gaseous SiClI3, name: chlorotriiodosilane / PBE0-D3(BJ)//ωB97X-D3(BJ) (remark: not checked against measurements) / ionization energy (adiabatic, cation rearranged) 9.12 eV / EA (vertical) 0.76 eV / EA_ad 1.75 eV / anion vertical electron detachment energy (VEDE) 2.77 eV
gaseous AlCl2(C2H4), name: dichloro(ethylene)aluminium / ωB97M-V//ωB97X-D3(BJ) (remark: not checked against measurements) / adiabatic IP 7.11 eV
gaseous InBr2(PMe3), name: dibromo(trimethylphosphine)indium / ωB97M-V//ωB97X-D3(BJ) (remark: not checked against measurements) / adiabatic IP 6.22 eV
gaseous Ni(CNMe), name: (methyl isocyanide)nickel / ωB97M-V//ωB97X-D3(BJ) (remark: not checked against measurements; unsure, as CCSD(T) disagrees) / adiabatic IP 5.70 eV
gaseous Bi, name: bismuth atom / ωB97M-V//ωB97X-D3(BJ) (remark: not checked against measurements; an atom's spin-orbit lowering may be too small) / adiabatic IP 7.22 eV
gaseous CrO2Br, name: bromodioxochromium / ωB97M-V//ωB97X-D3(BJ) (remark: not checked against measurements; unsure, as CCSD(T) disagrees; the double hybrid and the other functionals disagree; a ground state's spin is unsure) / adiabatic IP 10.61 eV
gaseous Sb(SiMe3)2, name: bis(trimethylsilyl)antimony / B2GP-PLYP-D3(BJ)//ωB97X-D3(BJ) (remark: not checked against measurements; a ground state's spin is unsure) / adiabatic IP 7.14 eV
gaseous Ph, name: phenyl radical / B2GP-PLYP-D3(BJ)//ωB97X-D3(BJ) / adiabatic IP 8.16 eV / EA_ad 1.06 eV
gaseous LaMe, name: methyllanthanum / PBE0-D3(BJ)//ωB97X-D3(BJ) (remark: not checked against measurements) / adiabatic IP 5.36 eV / EA (vertical) 0.58 eV / EA_ad 0.63 eV / anion vertical electron detachment energy (VEDE) 0.64 eV
gaseous IrOCl4, name: tetrachlorooxoiridium / CCSD(T)//ωB97X-D3(BJ) (remark: not checked against measurements) / ionization energy (adiabatic, cation rearranged) 10.09 eV / EA (vertical) 4.09 eV / EA_ad 4.59 eV
gaseous TiCl(OH)2, name: chlorodihydroxotitanium / CCSD(T)//ωB97X-D3(BJ) (remark: not checked against measurements) / adiabatic IP 7.93 eV
gaseous GaCl, name: gallium monochloride / r2SCAN-D4//ωB97X-D3(BJ) (remark: not checked against measurements) / adiabatic IP 9.83 eV / EA_ad 0.32 eV / anion vertical electron detachment energy (VEDE) 0.44 eV
gaseous AlH(iPr), name: hydrido(isopropyl)aluminium / B2GP-PLYP-D3(BJ)//ωB97X-D3(BJ) / adiabatic IP 6.39 eV
gaseous AlF2, name: aluminium difluoride / PBE0-D3(BJ)//ωB97X-D3(BJ) / adiabatic IP 8.80 eV
gaseous ZnMeEt, name: ethyl(methyl)zinc / B2GP-PLYP-D3(BJ)//ωB97X-D3(BJ) (remark: not checked against measurements) / adiabatic IP 8.40 eV
gaseous RhF2(OH), name: difluoro(hydroxo)rhodium / PBE0-D3(BJ)//ωB97X-D3(BJ) (remark: not checked against measurements; a ground state's spin is unsure) / adiabatic IP 10.54 eV
gaseous SiI3, name: triiodosilyl radical / PBE0-D3(BJ)//ωB97X-D3(BJ) / adiabatic IP 7.29 eV
gaseous CH3OO, name: methylperoxyl radical / PBE0-D3(BJ)//ωB97X-D3(BJ) (remark: the ion is at best metastable) / adiabatic IP 10.10 eV
gaseous GeH2I2, name: diiodogermane / CCSD(T)//ωB97X-D3(BJ) (remark: not checked against measurements) / ionization energy (adiabatic, cation rearranged) 9.20 eV / EA_ad 1.51 eV
gaseous SiH3F, name: fluorosilane / PBE0-D3(BJ)//ωB97X-D3(BJ) (remark: not checked against measurements) / adiabatic ionization energy (AIE) with the cation as a loose complex of fragments 11.00 eV
gaseous PH2(tBu), name: (tert-butyl)phosphine / CCSD(T)//ωB97X-D3(BJ) (remark: not checked against measurements) / adiabatic IP 8.63 eV
gaseous CH3CH2CCCH2CH2 / ωB97M-V//ωB97X-D3(BJ) (remark: not checked against measurements) / ionization energy (adiabatic, cation rearranged) 6.46 eV
gaseous Ti(allyl)Cl2, name: (allyl)dichlorotitanium / ωB97M-V//ωB97X-D3(BJ) (remark: not checked against measurements) / adiabatic IP 7.72 eV
gaseous CoO(OH), name: hydroxooxocobalt / B2GP-PLYP-D3(BJ)//ωB97X-D3(BJ) (remark: not checked against measurements; a ground state's spin is unsure) / adiabatic IP 10.96 eV
gaseous LaCl, name: lanthanum monochloride / CCSD(T)//ωB97X-D3(BJ) (remark: not checked against measurements; a ground state's spin is unsure) / adiabatic IP 5.74 eV / EA (vertical) 1.00 eV / EA_ad 1.08 eV
gaseous NClBr2, name: dibromochloroamine / CCSD(T)//ωB97X-D3(BJ) (remark: not checked against measurements) / adiabatic IP 9.31 eV / EA (vertical) 1.42 eV / EA_ad 2.43 eV / anion vertical electron detachment energy (VEDE) 3.34 eV
gaseous CH3CHCl / ωB97M-V//ωB97X-D3(BJ) (remark: not checked against measurements) / adiabatic IP 7.75 eV
gaseous CF3CHCH / ωB97M-V//ωB97X-D3(BJ) (remark: not checked against measurements) / adiabatic IP 9.14 eV
gaseous Zr(vinyl)Cl2, name: dichloro(vinyl)zirconium / ωB97M-V//ωB97X-D3(BJ) (remark: not checked against measurements) / adiabatic IP 7.05 eV
gaseous NiI, name: nickel monoiodide / r2SCAN-D4//ωB97X-D3(BJ) (remark: not checked against measurements; the double hybrid and the other functionals disagree; includes a large, rough spin-orbit shift; a ground state's spin is unsure) / adiabatic IP 8.12 eV
gaseous SiFBr3, name: tribromofluorosilane / r2SCAN-D4//ωB97X-D3(BJ) / adiabatic IP 10.37 eV
gaseous CCl2I2, name: dichlorodiiodomethane / r2SCAN-D4//ωB97X-D3(BJ) (remark: not checked against measurements) / ionization energy (adiabatic, cation rearranged) 8.95 eV / EA (vertical) 1.33 eV / EA_ad 2.16 eV / anion vertical electron detachment energy (VEDE) 2.77 eV